First-principles data

We ran r²SCAN on GaAl3O6 (gallium aluminum oxide) (No. 148) and found that its cell volume per atom is 9 Å3/atom. We ran r²SCAN on Pa3O (Immm) and found that its cell volume per atom is 21 Å3/atom.